Calculated properties

B2GP-PLYP-D3(BJ)//ωB97X-D3(BJ) gives gaseous InCl2(PH3) (name: dichloro(phosphine)indium) (remark: not checked against measurements) a vertical ionization energy of 8.09 eV, an adiabatic ionization energy of 6.96 eV, a vertical electron affinity of 2.11 eV, an adiabatic electron affinity of 3.03 eV and an anion vertical detachment energy of 3.71 eV.
ωB97M-V//ωB97X-D3(BJ) predicts that gaseous GeCl2(NHMe2) (name: dichloro(dimethylamine)germanium) (remark: not checked against measurements) has a vertical ionization energy of 8.99 eV, an adiabatic ionization energy of 8.37 eV, an adiabatic electron affinity (the anion is in loosely held pieces) of 0.66 eV and an anion vertical detachment energy (the anion is in loosely held pieces) of 2.76 eV.
PBE0-D3(BJ)//ωB97X-D3(BJ) predicts that gaseous Zn(NMe2)2 (name: bis(dimethylamido)zinc) (remark: not checked against measurements) has a vertical ionization energy of 7.32 eV and an adiabatic ionization energy of 7.01 eV.
CCSD(T)//ωB97X-D3(BJ) predicts that gaseous SiHBrI2 (name: bromodiiodosilane) has a vertical ionization energy of 9.65 eV.
PBE0-D3(BJ)//ωB97X-D3(BJ) gives gaseous SiI(NMe2)2 (name: bis(dimethylamido)iodosilicon) (remark: not checked against measurements) a vertical ionization energy of 6.98 eV, an adiabatic ionization energy of 5.84 eV, a vertical electron affinity of 0.85 eV, an adiabatic electron affinity of 1.84 eV and an anion vertical detachment energy of 2.65 eV.
PBE0-D3(BJ)//ωB97X-D3(BJ) gives gaseous TiOI (name: iodooxotitanium) (remark: not checked against measurements) a vertical ionization energy of 8.46 eV, an adiabatic ionization energy of 7.95 eV and an adiabatic electron affinity of 1.64 eV.
r2SCAN-D4//ωB97X-D3(BJ) gives gaseous SiMe(vinyl) (name: methyl(vinyl)silicon) (remark: not checked against measurements) a vertical ionization energy of 7.91 eV, an adiabatic ionization energy of 7.43 eV, a vertical electron affinity of 0.80 eV, an adiabatic electron affinity of 1.01 eV and an anion vertical detachment energy of 1.12 eV.
ωB97M-V//ωB97X-D3(BJ) gives gaseous CH2FBr (name: bromofluoromethane) a vertical ionization energy of 10.84 eV and an adiabatic ionization energy of 10.69 eV.
ωB97M-V//ωB97X-D3(BJ) gives gaseous HNMe2 (name: dimethylamine) a vertical ionization energy of 8.93 eV and an adiabatic ionization energy of 8.19 eV.
ωB97M-V//ωB97X-D3(BJ) predicts that gaseous AsHI (name: hydridoiodoarsenic) (remark: not checked against measurements) has a vertical ionization energy of 8.56 eV, an adiabatic ionization energy of 8.51 eV and an adiabatic electron affinity of 1.73 eV.
ωB97M-V//ωB97X-D3(BJ) gives gaseous Ir(acac)(CO)2 (name: (acetylacetonato)dicarbonyliridium) (remark: not checked against measurements) a vertical ionization energy of 8.16 eV, an adiabatic ionization energy of 7.90 eV, a vertical electron affinity of 0.12 eV, an adiabatic electron affinity of 0.44 eV and an anion vertical detachment energy of 0.69 eV.
PBE0-D3(BJ)//ωB97X-D3(BJ) predicts that gaseous SnHI2 (name: hydridodiiodotin) (remark: not checked against measurements) has a vertical ionization energy of 8.21 eV, an adiabatic ionization energy of 7.61 eV and an adiabatic electron affinity of 3.25 eV.
ωB97M-V//ωB97X-D3(BJ) gives gaseous SF3 (name: sulfur trifluoride) (remark: not checked against measurements) a vertical ionization energy of 11.16 eV, a vertical electron affinity of 2.13 eV and an anion vertical detachment energy of 3.46 eV.
CCSD(T)//ωB97X-D3(BJ) gives gaseous GeH2(PMe3) (name: dihydrido(trimethylphosphine)germanium) (remark: not checked against measurements) a vertical ionization energy of 7.62 eV and an adiabatic ionization energy of 6.86 eV.
ωB97M-V//ωB97X-D3(BJ) predicts that gaseous SnCl2(C2H4) (name: dichloro(ethylene)tin) (remark: not checked against measurements) has a vertical ionization energy of 9.46 eV, an adiabatic ionization energy of 8.95 eV, a vertical electron affinity of 0.57 eV, an adiabatic electron affinity (the anion is in loosely held pieces) of 1.41 eV and an anion vertical detachment energy (the anion is in loosely held pieces) of 1.85 eV.
PBE0-D3(BJ)//ωB97X-D3(BJ) predicts that gaseous NbF3Cl2 (name: dichlorotrifluoroniobium) (remark: not checked against measurements) has a vertical ionization energy of 12.28 eV, an adiabatic ionization energy of 10.75 eV, a vertical electron affinity of 1.88 eV, an adiabatic electron affinity of 2.71 eV and an anion vertical detachment energy of 3.24 eV.